Computed values

DFT (r2SCAN) run on tetragonal Nb2CuSb3 (P-4m2) (remark: metallic, and in good metals electrons carry most of the heat) finished: B/G ratio = 1.62, longitudinal speed of sound = 5.22 km s⁻¹, transverse sound velocity = 3.04 km s⁻¹, Debye-averaged speed of sound = 3.37 km s⁻¹, θ_Debye = 371 K, minimum lattice thermal conductivity κ_min = 0.86 W m-1 K-1
DFT (r2SCAN) run on orthorhombic Sr2Ag3 (Cmcm) finished: mean Bader charge on strontium atoms = 1.34 e, mean Bader charge on silver atoms = -0.90 e